| Formula | Symmetry | Functional | Result |
|---|---|---|---|
| NaLi2AlH6 | R3 | r2SCAN | magnetic moment per atom 0.00 μ_B/atom |
| LiLaAs2 | P21/m | r2SCAN | modulus of rigidity 42.5 GPa; elastic modulus 104 GPa |